Calculated properties

| crystal | space group | theory | result |
|---|---|---|---|
| Li$_3$Ti$_8$N$_{12}$ | Cmmm, #65 | DFT-r2SCAN | shear modulus 137 GPa; Young's modulus 339 GPa |
| Ca$_5$Ge$_2$HI | I4/mcm, #140 | DFT-r2SCAN | calculated band gap 0.14 eV |